We ran PET-OMat-S (machine-learned potential) on Pt3TeSe3S2 (Cm) (remark: doubtful: it includes the strain energy of another functional's geometry) and found that its Pt3TeS5–Pt3TeSe5 mixing energy (Cm endmembers as reference) is 7.824 meV/atom.